Relaxed structures from a DFT study of interstitial Cu in Ga3AlAs4 (P-43m)

They can include metastable forms and reference structures, such as a clean host or a free molecule. Learned potentials proposed many of the starting structures, and made any amorphous part.

A periodic cell (Al6As24CuGa18, charge +1), relaxed in r2SCAN:
49
Lattice="-5.6712 -5.6712 5.6712 -5.6712 5.6712 5.6712 -5.6712 0 -11.3425" pbc="T T T"
As -7.086 1.403 -7.092
Ga -8.505 -2.805 -5.674
Al -5.671 -0.001 -5.667
Ga -8.502 2.807 -5.674
As -7.075 -1.42 -4.25
As -9.92 1.405 -4.254
As -9.953 -4.228 -4.228
Ga -11.296 2.885 -2.889
Ga -11.386 -2.785 -2.788
Ga -8.496 -0.006 -2.841
Ga -2.834 -0.008 -2.831
Ga -5.612 2.781 -2.784
As -7.075 -4.244 -1.418
As -9.908 -1.413 -1.411
As -4.254 -1.414 -1.416
As -12.729 1.44 -1.449
As -7.094 1.407 -1.411
As -9.922 4.254 -1.406
Ga -8.496 -2.838 0.001
Cu -14.17 -0.008 0.003
Al -11.315 0.005 0.001
Al -5.669 -0.005 -0.001
Al -0.021 0.005 -0.006
Ga -8.503 2.831 0
As -9.911 -4.265 1.407
As -12.723 -1.444 1.443
As -7.085 -1.415 1.413
As -1.429 -1.414 1.407
As -9.919 1.421 1.42
As -4.243 1.409 1.408
As -7.092 4.266 1.405
Ga -5.68 -2.834 2.83
Ga -8.503 -0.006 2.825
Ga -2.842 -0.006 2.835
Ga -11.33 2.837 2.836
Ga -5.725 2.782 2.782
Ga -14.169 0.004 2.869
As -7.09 -4.252 4.246
As -4.262 -1.419 4.245
As -4.281 4.23 4.224
As -9.914 -1.404 4.262
As -7.096 1.405 4.261
Ga -8.505 -2.841 5.665
Al -11.339 0.004 5.67
Al -5.664 0 5.663
Ga -8.513 2.833 5.662
As -7.086 -1.416 7.072
As -9.934 1.429 7.085
Ga -8.511 0.004 8.466

A periodic cell (Al6As24CuGa18, charge -1), relaxed in r2SCAN:
49
Lattice="-5.6712 -5.6712 5.6712 -5.6712 5.6712 5.6712 -5.6712 0 -11.3425" pbc="T T T"
Ga -8.475 -0.016 -8.514
As -7.076 1.42 -7.095
Ga -8.501 -2.791 -5.679
Al -11.344 0.006 -5.665
Al -5.667 0.009 -5.676
Ga -8.505 2.836 -5.677
As -9.922 1.412 -4.254
As -9.95 -4.184 -4.214
As -7.083 -1.391 -4.244
As -4.21 1.373 -4.242
Ga -11.303 2.932 -2.895
Ga -5.656 -2.818 -2.834
Ga -11.373 -2.731 -2.788
Ga -8.532 -0.016 -2.824
Ga -2.78 -0.024 -2.829
Ga -5.632 2.715 -2.777
As -12.724 1.483 -1.47
As -7.065 -4.236 -1.411
As -9.939 -1.389 -1.354
As -4.239 -1.42 -1.421
As -7.108 1.372 -1.384
As -9.906 4.3 -1.43
Ga -8.506 -2.849 0.014
Al -16.948 0.016 -0.011
Cu -14.169 -0.014 -0.001
Al -11.399 0.017 0.009
Al -5.667 -0.019 -0.006
Ga -8.525 2.822 -0.012
As -7.096 -1.413 1.412
As -1.4 -1.387 1.357
As -9.958 1.425 1.416
As -4.228 1.365 1.383
As -7.076 4.2 1.396
As -12.709 -1.468 1.469
Ga -5.688 -2.819 2.828
Ga -14.152 0.023 2.825
Ga -8.553 -0.018 2.825
Ga -5.699 2.715 2.77
As -4.261 -1.393 4.241
As -7.123 1.374 4.243
As -4.299 4.203 4.2
As -7.054 -4.246 4.259
As -9.931 -1.466 4.269
Ga -8.489 -2.851 5.679
Al -11.341 -0.016 5.67
Ga -8.5 2.824 5.654
As -7.107 -1.375 7.099
As -9.949 1.442 7.077
Ga -8.532 0.026 8.505

A periodic cell (Al6As24CuGa18, atomic moments summing to 0.5 μB), relaxed in r2SCAN:
49
Lattice="-5.6712 -5.6712 5.6712 -5.6712 5.6712 5.6712 -5.6712 0 -11.3425" pbc="T T T"
Ga -8.495 -0.013 -8.514
As -7.082 1.408 -7.095
Ga -8.503 -2.797 -5.676
Al -5.668 0.003 -5.672
Ga -8.503 2.82 -5.675
As -9.921 1.407 -4.254
As -4.226 1.389 -4.254
As -9.951 -4.207 -4.223
As -7.077 -1.407 -4.246
Ga -11.304 2.904 -2.888
Ga -11.376 -2.761 -2.789
Ga -5.655 -2.826 -2.834
Ga -8.512 -0.013 -2.832
Ga -2.807 -0.014 -2.832
Ga -5.626 2.75 -2.782
As -12.729 1.459 -1.456
As -7.07 -4.238 -1.416
As -9.922 -1.403 -1.383
As -4.246 -1.413 -1.419
As -7.102 1.389 -1.397
As -9.913 4.276 -1.419
Ga -8.5 -2.842 0.009
Al -16.995 0.011 -0.007
Cu -14.171 -0.008 0.004
Al -11.356 0.009 0.004
Al -5.668 -0.009 -0.003
Ga -8.513 2.827 -0.005
As -7.09 -1.411 1.412
As -1.416 -1.403 1.38
As -9.939 1.423 1.417
As -4.235 1.387 1.394
As -7.082 4.233 1.401
As -12.716 -1.456 1.454
Ga -5.684 -2.826 2.829
Ga -14.161 0.012 2.846
Ga -8.528 -0.011 2.826
Ga -5.707 2.752 2.78
As -4.262 -1.406 4.242
As -4.289 4.22 4.215
As -7.071 -4.249 4.251
As -9.923 -1.435 4.265
As -7.109 1.39 4.253
Ga -8.497 -2.846 5.671
Al -11.341 -0.004 5.669
Al -5.669 0.002 5.671
Ga -8.509 2.83 5.656
As -7.098 -1.397 7.085
As -9.942 1.437 7.081
Ga -8.521 0.014 8.486

A periodic cell (Al6As24CuGa18, charge +1), relaxed in r2SCAN:
49
Lattice="-5.6712 -5.6712 5.6712 -5.6712 5.6712 5.6712 -5.6712 0 -11.3425" pbc="T T T"
As -7.106 1.411 -7.087
Ga -8.512 -2.837 -5.719
Al -5.64 0.036 -5.705
Ga -8.517 2.835 -5.673
As -9.951 -4.273 -4.275
As -7.063 -1.401 -4.277
As -9.935 1.418 -4.263
As -4.255 1.411 -4.241
Cu -8.497 -2.851 -2.826
Ga -11.396 -2.831 -2.841
Ga -8.505 0.041 -2.838
Ga -2.826 -0.003 -2.834
Ga -11.341 2.837 -2.843
Ga -5.67 2.837 -2.831
As -9.952 -1.397 -1.398
As -4.242 -1.405 -1.407
As -12.755 1.412 -1.433
As -7.076 1.419 -1.412
As -9.929 4.244 -1.41
Ga -8.503 -2.835 0.043
Al -11.373 0.036 0.034
Al -5.665 0.003 0.002
Ga -8.496 2.835 -0.003
As -12.754 -1.43 1.409
As -7.077 -1.407 1.419
As -1.422 -1.421 1.421
As -9.904 1.412 1.414
As -4.256 1.419 1.417
As -7.091 4.25 1.421
Ga -5.671 -2.836 2.834
Ga -14.176 -0.042 2.833
Ga -8.497 -0.004 2.843
Ga -2.843 -0.004 2.826
Ga -11.288 2.839 2.836
Ga -5.67 2.832 2.835
As -9.919 -1.42 4.249
As -4.264 -1.406 4.25
As -7.091 -4.243 4.25
As -12.727 1.395 4.275
As -7.085 1.419 4.252
Al -5.71 5.637 5.635
Ga -8.512 -2.842 5.672
Al -11.302 -0.036 5.709
Al -5.678 0.003 5.668
Ga -8.5 2.831 5.665
As -7.101 -1.406 7.075
As -9.919 1.429 7.09
Ga -8.514 -0.002 8.503
As -9.922 -1.419 9.92

A periodic cell (Al6As24CuGa18, charge +1), relaxed in r2SCAN with forces of up to 0.11 eV/Å left:
49
Lattice="-5.6712 -5.6712 5.6712 -5.6712 5.6712 5.6712 -5.6712 0 -11.3425" pbc="T T T"
Ga -8.497 -0.015 -8.492
As -9.903 -1.422 -7.059
As -7.086 1.401 -7.073
As -9.917 4.239 -7.06
Al -5.674 -0.016 -5.661
Ga -8.496 2.814 -5.651
Ga -8.502 -2.851 -5.643
Al -11.32 -0.014 -5.638
Al -11.313 5.655 -5.637
As -9.911 -4.265 -4.226
As -12.744 -1.437 -4.247
As -7.091 -1.419 -4.245
As -9.915 1.408 -4.233
As -4.267 1.401 -4.24
As -12.733 4.249 -4.226
Ga -2.774 0.041 -2.869
Ga -11.343 -2.86 -2.822
Ga -8.511 -0.021 -2.824
Ga -11.314 2.83 -2.816
Ga -5.679 2.827 -2.832
Ga -14.08 -0.058 -2.735
As -4.23 -1.405 -1.453
As -7.072 -4.245 -1.386
As -9.945 -1.42 -1.415
As -12.722 1.433 -1.376
As -7.102 1.415 -1.423
As -9.914 4.253 -1.394
Ga -8.551 -2.848 0.002
Al -11.336 -0.018 0.027
Al -5.691 0.045 0.004
Ga -8.507 2.823 0.007
Cu -5.266 -2.463 0.48
As -12.759 -1.424 1.431
As -9.919 1.407 1.426
As -4.244 1.398 1.432
As -7.078 4.229 1.425
As -7.167 -1.395 1.451
Ga -11.348 2.827 2.821
Ga -5.641 2.836 2.839
Ga -5.66 -2.87 2.941
Ga -14.164 -0.01 2.86
Ga -8.548 0.053 2.922
As -7.088 -4.278 4.308
As -9.931 -1.444 4.269
As -7.034 1.406 4.265
Ga -8.514 -2.84 5.697
Al -11.334 -0.023 5.686
Ga -8.417 2.823 5.673
As -9.857 1.324 7.129

A periodic cell (Al6As24CuGa18, atomic moments summing to 0.5 μB), relaxed in r2SCAN with forces of up to 0.12 eV/Å left:
49
Lattice="-5.6712 -5.6712 5.6712 -5.6712 5.6712 5.6712 -5.6712 0 -11.3425" pbc="T T T"
As -7.138 1.403 -7.128
Ga -8.509 -2.82 -5.705
Al -5.695 0.019 -5.707
Ga -8.524 2.853 -5.721
As -9.917 -4.274 -4.321
As -7.115 -1.377 -4.283
As -9.968 1.458 -4.308
Ga -11.411 -2.93 -2.948
Ga -8.557 0.041 -2.895
Ga -2.869 0.005 -2.866
Ga -11.375 2.864 -2.879
Ga -5.706 -2.769 -2.85
As -9.999 -1.453 -1.514
As -12.764 1.442 -1.456
As -7.095 1.475 -1.474
As -9.958 4.286 -1.465
As -4.282 -1.389 -1.426
Cu -8.489 -0.155 -0.057
Al -11.335 0.021 -0.059
Ga -8.519 -2.845 -0.04
Al -5.716 0.018 -0.027
Ga -8.523 2.903 -0.038
As -12.77 -1.384 1.347
As -9.946 -4.245 1.381
As -7.036 -1.465 1.445
As -1.441 -1.396 1.377
As -4.292 1.439 1.377
As -9.942 1.455 1.387
As -7.097 4.289 1.393
Ga -11.334 -2.765 2.756
Ga -14.184 0.001 2.794
Ga -8.499 0.015 2.805
Ga -2.884 0.003 2.784
Ga -5.678 2.861 2.8
Ga -5.625 -2.938 2.873
As -7.129 -4.271 4.246
As -9.94 -1.38 4.21
As -4.272 -1.42 4.23
As -12.765 1.424 4.204
As -7.094 1.449 4.218
Ga -8.541 -2.823 5.628
Al -11.357 0.02 5.635
Al -5.695 0.01 5.63
Ga -8.522 2.853 5.638
As -7.105 -1.424 7.036
As -9.906 1.401 7.047
Ga -8.494 -0.002 8.478
As -9.937 -1.4 9.884
Al -11.359 0 11.304

A periodic cell (Al6As24CuGa18, charge +1), relaxed in r2SCAN with forces of up to 0.14 eV/Å left:
49
Lattice="-5.6712 -5.6712 5.6712 -5.6712 5.6712 5.6712 -5.6712 0 -11.3425" pbc="T T T"
Ga -8.48 -0.007 -8.515
As -9.888 -1.423 -7.088
As -7.053 1.402 -7.095
Ga -8.483 -2.833 -5.661
Al -5.638 -0.003 -5.664
Ga -8.426 2.868 -5.723
As -9.885 -4.264 -4.257
As -7.053 -1.427 -4.255
As -9.881 1.455 -4.273
As -12.743 4.254 -4.262
As -4.232 1.397 -4.232
Cu -11.153 -0.222 -2.999
Ga -11.305 -2.867 -2.836
Ga -8.438 -0.006 -2.824
Ga -2.805 -0.028 -2.835
Ga -11.315 2.879 -2.834
As -15.583 -1.423 -1.41
As -4.226 -1.422 -1.412
As -12.723 1.396 -1.433
As -7.05 1.423 -1.411
As -9.891 4.255 -1.401
As -9.849 -1.458 -1.344
Al -16.991 -0.001 0.009
Al -11.303 -0.003 0.034
Al -5.645 -0.01 -0.002
Ga -8.472 2.829 0.002
Ga -8.405 -2.926 0.07
As -12.737 -1.417 1.428
As -7.054 -1.416 1.427
As -9.89 1.425 1.423
As -4.237 1.404 1.425
As -7.059 4.247 1.412
Ga -11.314 -2.835 2.834
Ga -5.636 -2.833 2.837
Ga -14.157 -0.004 2.848
Ga -8.479 -0.002 2.834
Ga -11.305 2.837 2.84
Ga -5.649 2.836 2.83
As -7.043 -4.277 4.231
As -9.897 -1.418 4.245
As -12.712 1.399 4.245
As -7.065 1.422 4.245
Ga -8.531 -2.923 5.597
Al -5.656 -0.001 5.639
Al -11.31 -0.016 5.673
Ga -8.479 2.831 5.664
As -7.129 -1.449 7.044
As -9.91 1.428 7.074
Ga -8.533 -0.004 8.49

A periodic cell (Al6As24CuGa18, charge +1), relaxed in r2SCAN with forces of up to 0.14 eV/Å left:
49
Lattice="-5.6712 -5.6712 5.6712 -5.6712 5.6712 5.6712 -5.6712 0 -11.3425" pbc="T T T"
As -7.075 1.407 -7.112
Ga -8.57 -2.889 -5.779
Al -5.642 -0.02 -5.75
Ga -8.491 2.821 -5.698
As -9.907 -4.277 -4.274
As -7.092 -1.501 -4.312
As -9.913 1.404 -4.289
Cu -6.057 0.371 -3.213
Ga -11.342 -2.864 -2.881
Ga -8.552 -0.023 -2.853
Ga -11.343 2.812 -2.882
Ga -2.775 -0.018 -2.848
As -4.25 -1.417 -1.454
As -12.74 1.398 -1.451
As -9.915 4.24 -1.481
As -9.946 -1.437 -1.45
As -7.114 1.444 -1.349
Ga -8.433 -2.78 -0.072
Al -11.335 -0.008 -0.022
Al -5.644 -0.007 -0.003
Ga -8.566 2.902 0.036
As -9.835 -4.256 1.368
As -12.744 -1.431 1.385
As -7.056 -1.426 1.412
As -9.905 1.382 1.397
As -4.222 1.404 1.397
As -7.046 4.237 1.402
Ga -5.65 -2.869 2.804
Ga -11.308 -2.786 2.827
Ga -14.148 -0.008 2.803
Ga -8.476 -0.011 2.824
Ga -2.81 -0.014 2.806
Ga -11.319 2.786 2.817
Ga -5.64 2.806 2.817
As -7.053 -4.268 4.243
As -4.263 -1.406 4.204
As -12.738 1.386 4.242
As -7.072 1.412 4.232
As -9.882 -1.425 4.251
Al -5.665 -0.01 5.647
Ga -8.491 2.825 5.649
Ga -8.473 -2.86 5.655
Al -11.313 -0.016 5.657
As -7.069 -1.429 7.06
As -9.899 1.399 7.064
As -7.071 4.246 7.056
Ga -8.49 -0.025 8.48
As -9.905 -1.434 9.9
Al -11.315 -0.024 11.317

A periodic cell (Al6As24CuGa18, atomic moments summing to 0.5 μB), relaxed in r2SCAN with forces of up to 0.29 eV/Å left:
49
Lattice="-5.6712 -5.6712 5.6712 -5.6712 5.6712 5.6712 -5.6712 0 -11.3425" pbc="T T T"
As -7.065 1.486 -7.144
Cu -8.507 -0.189 -5.86
Ga -8.522 -2.846 -5.712
Al -5.692 0.026 -5.693
Ga -8.509 2.903 -5.703
As -9.935 -4.25 -4.287
As -9.911 1.439 -4.286
As -7.059 -1.427 -4.238
Ga -11.314 -2.762 -2.921
Ga -2.876 -0.007 -2.864
Ga -11.36 2.876 -2.853
Ga -8.491 0.023 -2.833
As -12.763 1.423 -1.454
As -7.114 -4.263 -1.418
As -9.935 -1.384 -1.449
As -4.273 -1.43 -1.432
As -7.079 1.453 -1.428
As -9.948 4.275 -1.427
Ga -8.537 -2.826 -0.035
Al -11.354 0.018 -0.023
Al -5.678 0.005 -0.021
Ga -8.523 2.852 -0.021
As -9.946 -4.236 1.399
As -12.769 -1.381 1.408
As -7.108 -1.425 1.372
As -1.428 -1.389 1.398
As -9.91 1.406 1.393
As -4.274 1.447 1.392
As -7.108 4.266 1.392
Ga -5.754 -2.948 2.707
Ga -11.345 -2.813 2.808
Ga -14.202 0.013 2.823
Ga -8.491 0.005 2.819
Ga -2.853 0.025 2.804
Ga -5.693 2.858 2.804
Ga -11.315 2.76 2.857
As -4.358 -1.481 4.149
As -7.133 -4.267 4.225
As -9.931 -1.407 4.217
As -7.084 1.443 4.229
Al -5.689 -5.656 5.641
Ga -8.524 -2.82 5.635
Al -11.359 -0.014 5.635
Al -5.661 0.009 5.623
Ga -8.511 2.849 5.651
As -7.096 -1.39 7.029
As -9.921 1.387 7.023
Ga -8.505 0.005 8.472
As -9.943 -1.386 9.886

A periodic cell (Al6As24CuGa18, charge -1), relaxed in r2SCAN with forces of up to 0.21 eV/Å left:
49
Lattice="-5.6712 -5.6712 5.6712 -5.6712 5.6712 5.6712 -5.6712 0 -11.3425" pbc="T T T"
As -7.144 1.419 -7.115
Ga -8.559 -2.854 -5.746
Al -5.694 0.016 -5.718
Ga -8.54 2.839 -5.695
As -9.96 -4.252 -4.301
As -7.074 -1.477 -4.346
As -4.301 1.438 -4.277
As -9.99 1.464 -4.317
Ga -8.489 -0.062 -2.973
Cu -11.525 2.959 -2.994
Ga -11.379 -2.875 -2.866
Ga -5.687 -2.828 -2.847
Ga -2.878 0.056 -2.844
Ga -10.12 1.638 -1.665
As -7.112 -4.244 -1.45
As -9.956 -1.459 -1.463
As -12.83 1.464 -1.512
As -9.986 4.304 -1.495
As -4.299 -1.375 -1.45
As -7.116 1.438 -1.45
Ga -8.541 -2.845 -0.031
Al -11.405 0.017 -0.037
Al -5.709 0.029 -0.021
Al -0.068 0.025 -0.039
Ga -8.507 2.94 0.037
As -12.787 -1.417 1.393
As -7.127 -1.399 1.384
As -1.475 -1.348 1.356
As -9.948 1.428 1.438
As -4.312 1.465 1.39
As -7.086 4.333 1.444
Ga -11.369 -2.816 2.821
Ga -5.696 -2.808 2.793
Ga -14.204 0.019 2.797
Ga -8.523 0.016 2.836
Ga -2.881 0.022 2.765
Ga -5.706 2.867 2.836
As -7.121 -4.199 4.217
As -9.961 -1.392 4.242
As -4.296 -1.384 4.212
As -7.125 1.447 4.249
As -4.293 4.276 4.239
Ga -8.533 2.914 5.647
Ga -8.54 -2.806 5.652
Al -11.36 0.044 5.654
Al -5.706 0.009 5.65
As -7.115 -1.413 7.072
As -9.937 1.452 7.052
Ga -8.549 0.001 8.479

A periodic cell (Al12As48CuGa36, atomic moments summing to 0.5 μB), relaxed in r2SCAN:
97
Lattice="5.6712 11.3425 5.6712 5.6712 5.6712 -11.3425 -5.6712 11.3425 -5.6712" pbc="T T T"
As 1.385 18.48 -15.565
Ga 2.835 11.347 -14.176
Ga -0.006 14.184 -14.172
Ga 2.836 17.019 -14.153
As 1.41 15.601 -12.753
As 4.237 24.091 -12.751
As 4.244 12.748 -12.736
Ga 2.842 8.512 -11.339
Al 0.008 11.344 -11.348
Al 5.663 11.337 -11.328
Ga 2.846 14.186 -11.341
Al 0.002 17.027 -11.341
Ga 2.835 19.859 -11.338
Al 5.669 22.684 -11.341
As 1.434 12.762 -9.954
As 4.237 9.942 -9.915
As -1.421 15.62 -9.95
As 4.254 15.61 -9.922
As 1.417 18.44 -9.928
As 4.254 21.277 -9.922
As 7.074 24.105 -9.92
Ga 0.048 14.219 -8.572
Ga 2.837 5.682 -8.503
Ga 0.008 8.508 -8.511
Ga 8.493 11.342 -8.504
Ga 2.831 11.359 -8.502
Ga 5.672 14.183 -8.505
Ga 2.845 17.032 -8.506
Ga 8.507 17.02 -8.504
Ga 5.678 19.857 -8.504
Ga 2.836 22.695 -8.508
Ga 5.621 8.548 -8.442
As 4.236 7.091 -7.062
As 1.411 9.937 -7.091
As 7.083 9.95 -7.066
As -1.387 12.806 -7.123
As 4.258 12.766 -7.084
As 1.429 15.613 -7.105
As 7.087 15.606 -7.088
As 4.265 18.443 -7.086
As 1.414 21.277 -7.095
As 7.094 21.273 -7.09
As 4.255 24.105 -7.083
Ga 2.835 2.842 -5.675
Al 0.005 5.671 -5.672
Ga 2.828 8.514 -5.665
Al -5.658 11.348 -5.674
Cu -2.831 11.336 -5.666
Al -0.009 11.344 -5.671
Al 5.671 11.357 -5.659
Ga -2.837 14.208 -5.674
Ga 2.83 14.182 -5.679
Ga 8.509 14.188 -5.668
Al 0.003 17.004 -5.687
Al 5.668 17.015 -5.669
Ga 2.835 19.852 -5.68
As 1.426 7.085 -4.267
As 4.251 9.936 -4.256
As 1.405 12.769 -4.262
As 7.087 12.777 -4.253
As 4.249 15.598 -4.258
As 9.93 15.612 -4.254
As 1.424 18.413 -4.284
As 7.089 18.434 -4.264
As 4.261 21.268 -4.264
As -1.38 9.891 -4.211
As -1.414 15.609 -4.249
Ga -0.036 19.788 -2.88
Ga 2.835 22.695 -2.865
Ga -0.007 2.849 -2.837
Ga 2.845 5.675 -2.842
Ga 0.039 8.443 -2.785
Ga 5.668 8.509 -2.839
Ga 2.833 11.351 -2.84
Ga 0.007 14.188 -2.831
Ga 5.67 14.184 -2.832
Ga 2.84 17.015 -2.839
As 1.387 21.239 -1.461
As 1.411 4.271 -1.424
As 4.255 7.092 -1.416
As 1.42 9.938 -1.416
As -1.409 12.774 -1.411
As 4.253 12.765 -1.417
As 1.422 15.608 -1.415
As 7.088 15.606 -1.422
As 4.266 18.431 -1.424
Ga 2.835 8.508 0
Al 0.001 11.344 0.003
Al 5.668 11.343 -0.003
Ga 2.838 14.18 0.003
Ga 2.837 19.822 0.002
As 1.412 7.094 1.412
As 4.248 9.935 1.414
As 1.414 12.766 1.414
As 7.073 12.776 1.409
As 4.25 15.61 1.412
As 4.263 12.766 4.255

A periodic cell (Al12As48CuGa36, charge +1), relaxed in r2SCAN:
97
Lattice="5.6712 11.3425 5.6712 5.6712 5.6712 -11.3425 -5.6712 11.3425 -5.6712" pbc="T T T"
As 1.392 18.459 -15.575
Ga 2.837 17.015 -14.133
As 4.242 12.754 -12.754
As 1.408 15.59 -12.753
As 4.245 24.096 -12.748
Ga 2.844 14.188 -11.335
Al 0.007 17.02 -11.338
Al 5.673 17.019 -11.336
Ga 2.84 19.851 -11.332
As 4.247 9.936 -9.935
As 1.427 12.749 -9.935
As 7.087 12.763 -9.924
As -1.426 15.604 -9.936
As 4.262 15.603 -9.923
As 1.419 18.433 -9.923
As 4.258 21.273 -9.923
As 7.077 24.098 -9.916
Ga 0.055 14.23 -8.56
Ga 5.621 8.557 -8.457
Ga 2.841 11.348 -8.496
Ga 5.675 14.182 -8.502
Ga 2.844 17.021 -8.508
Ga 8.5 17.015 -8.504
Ga 5.674 19.852 -8.506
Ga 2.836 22.686 -8.509
Ga 5.664 25.522 -8.504
As 4.246 7.079 -7.081
As 1.414 9.925 -7.093
As 7.097 9.934 -7.078
As -1.393 12.788 -7.119
As 4.26 12.763 -7.085
As 1.427 15.607 -7.08
As 7.087 15.602 -7.085
As 4.257 18.434 -7.088
As 1.416 21.272 -7.091
As 7.087 21.271 -7.087
As 4.253 24.102 -7.09
Ga 2.838 8.517 -5.67
Cu -2.83 11.332 -5.673
Al 0.026 11.346 -5.67
Al 5.672 11.349 -5.666
Ga -2.834 14.226 -5.674
Ga 2.841 14.177 -5.669
Ga 8.5 14.185 -5.668
Al -0.001 17.017 -5.675
Al 5.669 17.016 -5.673
Al 11.314 17.015 -5.676
Ga 8.501 19.848 -5.672
Ga 2.835 19.853 -5.682
Al 5.67 22.687 -5.679
As 1.426 7.083 -4.265
As 4.257 9.929 -4.255
As 7.09 12.761 -4.253
As 4.257 15.599 -4.258
As 9.924 15.598 -4.251
As 1.43 18.424 -4.263
As 7.087 18.43 -4.258
As 4.263 21.262 -4.263
As -1.39 9.898 -4.228
As 1.419 12.765 -4.25
As -1.405 15.603 -4.246
Ga -0.057 19.796 -2.892
Ga 2.831 22.686 -2.888
Ga 2.843 5.677 -2.831
Ga 0.054 8.458 -2.783
Ga 5.673 8.51 -2.838
Ga 2.844 11.347 -2.838
Ga 0.01 14.183 -2.83
Ga 5.669 14.177 -2.839
Ga 2.839 17.005 -2.835
Ga 8.5 17.014 -2.839
Ga 5.674 19.848 -2.84
As 1.408 4.263 -1.427
As 4.258 7.093 -1.416
As 1.426 9.939 -1.409
As -1.408 12.771 -1.411
As 4.255 12.763 -1.417
As 1.421 15.6 -1.411
As 7.083 15.599 -1.42
As 4.261 18.427 -1.426
As 1.386 21.243 -1.45
Al 0.004 5.678 0.003
Ga 2.837 8.504 0.002
Al 5.674 11.345 -0.01
Ga 2.837 14.175 0.002
Ga 8.503 14.178 -0.011
Al 0.001 17.009 0
Al 5.671 17.011 -0.002
Ga 2.831 19.804 -0.002
As 4.248 9.941 1.407
As 1.417 12.762 1.419
As 7.076 12.773 1.409
As 4.254 15.6 1.41
Ga 2.832 5.673 2.832
Ga 5.663 14.184 2.833
Ga 2.834 17.006 2.831
As 4.251 12.766 4.249

A periodic cell (Al12As48CuGa36, charge -1), relaxed in r2SCAN with forces of up to 0.11 eV/Å left:
97
Lattice="5.6712 11.3425 5.6712 5.6712 5.6712 -11.3425 -5.6712 11.3425 -5.6712" pbc="T T T"
As 1.41 18.434 -15.602
As 1.408 15.598 -12.779
As 4.235 24.094 -12.758
Ga 2.839 14.17 -11.386
Ga 2.837 19.837 -11.352
Al -0.005 17.009 -11.35
As 1.424 12.76 -9.96
As 4.304 15.56 -9.996
As 1.381 18.458 -9.974
As 4.25 9.922 -9.935
As -1.423 15.593 -9.93
As 4.257 21.261 -9.932
Ga 2.871 16.95 -8.599
Ga 2.836 5.678 -8.507
Ga 5.669 8.508 -8.503
Ga 2.83 11.346 -8.524
Ga 8.494 11.332 -8.516
Ga -2.851 11.359 -8.509
Ga -0.004 14.152 -8.527
Ga 5.679 14.163 -8.53
Ga 5.685 19.834 -8.522
Ga 2.835 22.683 -8.513
Ga 5.672 25.526 -8.53
Ga 1.22 18.656 -7.335
As 4.246 7.095 -7.088
As 1.397 9.936 -7.114
As 7.083 9.928 -7.086
As -1.439 12.767 -7.094
As 4.26 12.768 -7.122
As 1.418 15.547 -7.111
As 7.08 15.59 -7.103
As 4.276 18.424 -7.101
As 1.376 21.302 -7.138
As 7.087 21.268 -7.105
As 4.257 24.114 -7.109
Al 0.008 5.676 -5.682
Ga 2.832 8.55 -5.687
Al 5.64 11.345 -5.693
Al -0.011 11.351 -5.691
Ga 2.829 14.148 -5.689
Ga -2.851 14.191 -5.675
Ga 8.487 14.171 -5.675
Al -0.02 17.029 -5.698
Al 5.672 17.004 -5.68
Al 11.333 17.022 -5.675
Ga 8.5 19.847 -5.681
Al 5.678 22.7 -5.699
Ga 2.858 19.918 -5.634
As 1.422 7.093 -4.283
As -1.415 9.926 -4.27
As 4.215 9.975 -4.32
As 7.076 12.749 -4.27
As 1.388 12.771 -4.265
As -1.425 15.604 -4.265
As 4.239 15.594 -4.269
As 9.913 15.601 -4.27
As 7.082 18.427 -4.264
As 1.419 18.434 -4.21
As 4.287 21.312 -4.236
Cu 5.501 8.633 -2.983
Ga 0.013 8.505 -2.856
Ga 2.83 11.342 -2.896
Ga -0.017 14.186 -2.857
Ga 5.662 14.17 -2.853
Ga 2.817 5.67 -2.839
Ga -2.836 11.34 -2.848
Ga 2.836 17.01 -2.82
Ga -0.008 19.844 -2.814
Ga 5.672 19.853 -2.844
As 4.202 7.123 -1.477
As 1.393 4.246 -1.432
As -1.414 7.077 -1.448
As 1.429 9.931 -1.447
As 4.244 12.747 -1.442
As -1.416 12.762 -1.438
As 1.408 15.586 -1.424
As 7.081 15.592 -1.432
As 4.26 18.433 -1.421
As 1.408 21.28 -1.417
Al -0.008 5.665 -0.012
Ga 2.825 8.489 -0.021
Al 0.016 11.343 -0.049
Al 5.663 11.334 -0.016
Ga 2.838 14.164 -0.026
Ga 8.504 14.178 -0.009
Al -0.01 17.003 -0.012
Ga 2.835 19.853 -0.012
As 1.412 7.076 1.405
As 4.254 9.907 1.404
As 1.42 12.747 1.393
As 7.071 12.76 1.403
As 4.252 15.594 1.389
As 1.411 18.425 1.394
Ga 2.832 11.324 2.815
Ga 5.656 14.172 2.823
Ga 2.834 17.005 2.811
As 4.239 12.751 4.239

A periodic cell (Al6As24CuGa18, charge +1), relaxed in r2SCAN with forces of up to 0.20 eV/Å left:
49
Lattice="-5.6712 -5.6712 5.6712 -5.6712 5.6712 5.6712 -5.6712 0 -11.3425" pbc="T T T"
Ga -8.547 0.015 -8.457
As -7.117 1.441 -7.087
Ga -8.538 -2.835 -5.661
Al -5.715 0.011 -5.671
Ga -8.542 2.84 -5.664
As -7.127 -1.401 -4.256
As -9.96 1.419 -4.258
As -4.312 1.438 -4.257
As -9.958 -4.238 -4.243
Ga -2.877 0.022 -2.881
Ga -11.372 -2.82 -2.833
Ga -5.73 -2.837 -2.849
Ga -8.549 -0.001 -2.834
Ga -11.323 2.815 -2.787
Ga -5.723 2.849 -2.838
As -7.13 -4.241 -1.414
As -9.965 -1.404 -1.413
As -4.29 -1.391 -1.403
As -12.798 1.429 -1.413
As -7.14 1.434 -1.429
As -9.948 4.277 -1.401
Ga -8.56 -2.837 -0.006
Al -11.383 0.008 0.003
Al -5.753 0.029 0.005
Ga -8.551 2.831 0.004
Cu -2.749 0.231 0.096
As -12.802 -1.405 1.416
As -7.151 -1.405 1.404
As -1.441 -1.434 1.434
As -9.967 1.425 1.424
As -7.134 4.268 1.399
As -4.364 1.456 1.476
Ga -5.65 -2.749 2.772
Ga -14.211 0.009 2.833
Ga -8.555 0.005 2.836
Ga -5.77 2.925 2.903
As -7.075 -4.211 4.182
As -9.977 -1.409 4.249
As -4.286 -1.408 4.277
As -7.131 1.414 4.252
Al -5.68 -5.645 5.669
Ga -8.559 -2.797 5.674
Al -11.385 0.015 5.663
Al -5.718 0.01 5.679
Ga -8.547 2.81 5.673
As -7.127 -1.411 7.097
As -9.966 1.414 7.092
Ga -8.536 0.013 8.509
As -9.946 -1.396 9.938
